Calculated properties

| formula | space group | system | functional | remark | enthalpy of formation [eV/atom] |
|---|---|---|---|---|---|
| Cu2MnGeSe4 | I-42m | - | HSE06 hybrid DFT | - | -0.54 |
| TaNb$_2$SiC$_4$ | P3m1 | P3m1 chemical order, 30% hetero-pairs | BEEF-vdW | doubtful: it includes the strain energy of another functional's geometry | 0.04 |
| Pt$_3$Ag$_5$ | Cmmm | - | r2SCAN meta-GGA | - | 0.00 |
| ZnCd$_3$TeSe$_3$ | R3m | - | r2SCAN meta-GGA | - | -0.70 |
| MnP-type WP | - | - | MS1 | - | -0.28 |
| TiNbNi$_2$Cd$_2$ | P$\bar{3}$m1 | - | r2SCAN meta-GGA | - | -0.01 |
| Sr$_3$SiSe | Imma | - | DFT (PBEsol) | - | -0.88 |
| Ca2LiGe3Al4 | P-4m2 | - | rVV10+SOC | doubtful: it includes the strain energy of another functional's geometry | -0.24 |
| CaVF5 | Immm | - | DFT (PBEsol) | not the ground state; doubtful: it relaxed to a cell whose proportions differ from the given one's by over 8% | -3.29 |
| Nb$_3$Ir$_3$Ge$_2$Si | P$\bar{6}$2m | - | optB88-vdW | doubtful: it includes the strain energy of another functional's geometry | -0.47 |
| Ta$_4$TiC$_5$ | R$\bar{3}$m | - | r2SCAN meta-GGA | - | -0.83 |
| WFe$_2$Ni$_5$ | I4/mmm | - | PET-OMat-S (machine-learned potential) | - | 0.02 |